Calculated properties

Task: estimate the r2SCAN result for In3Ba7O2 in Cmmm.
Answer: elastic stiffness C11 53.5 GPa, elastic stiffness C12 22.5 GPa, elastic stiffness C13 26.2 GPa, elastic stiffness C22 51.6 GPa, elastic stiffness C23 20.4 GPa and elastic stiffness C33 53.1 GPa

Task: estimate the r2SCAN+U result for Ca2Fe(PO4)2·4H2O in P-1.
Answer: elastic stiffness C11 113 GPa, elastic stiffness C12 50.6 GPa, elastic stiffness C13 34.5 GPa, elastic stiffness C22 134 GPa, elastic stiffness C23 42.9 GPa and elastic stiffness C33 140 GPa

Task: estimate the r2SCAN result for Al3Ni3Zr2Hf in Amm2.
Answer: elastic stiffness C11 187 GPa, elastic stiffness C12 134 GPa, elastic stiffness C13 131 GPa, elastic stiffness C22 245 GPa, elastic stiffness C23 76.2 GPa and elastic stiffness C33 248 GPa

Task: estimate the r2SCAN result for CaVO6P in P2_1/c.
Answer: elastic stiffness C11 104 GPa, elastic stiffness C12 62.0 GPa, elastic stiffness C13 69.4 GPa, elastic stiffness C22 189 GPa, elastic stiffness C23 64.7 GPa and elastic stiffness C33 168 GPa

Task: estimate the r2SCAN result for ordered W0.25Mo0.75 in C2/m.
Answer: elastic stiffness C44 116 GPa, elastic stiffness C55 158 GPa, elastic stiffness C66 116 GPa, elastic stiffness C15 -21.3 GPa, elastic stiffness C25 0.1 GPa and elastic stiffness C35 21.6 GPa

Q: What does r2SCAN give for SnIn in P2_1/m?
A: The elastic stiffness C46 is -0.3 GPa.

Task: estimate the r2SCAN result for Al3Tb in R-3m.
Answer: elastic stiffness C11 152 GPa, elastic stiffness C12 31.8 GPa, elastic stiffness C13 46.6 GPa, elastic stiffness C33 175 GPa, elastic stiffness C44 78.2 GPa and elastic stiffness C14 -1.2 GPa

Task: estimate the r2SCAN result for Fe2Rh in Cmmm.
Answer: elastic stiffness C11 360 GPa, elastic stiffness C12 114 GPa, elastic stiffness C13 154 GPa, elastic stiffness C22 355 GPa, elastic stiffness C23 154 GPa and elastic stiffness C33 329 GPa